DFT results

| crystal | symmetry | system | method | result |
|---|---|---|---|---|
| SiTa<sub>2</sub>V<sub>3</sub> | P6<sub>3</sub>/mmc | (10-10) facet, outermost layer 2 V, subsurface Ta<sub>2</sub>V | r²SCAN | electron work function 3.88 eV |
| AsF<sub>7</sub>Sr | P-1 | (001) facet, outermost layer F, subsurface F, from the bulk band edges | HSE | VBM depth below vacuum 10.73 eV |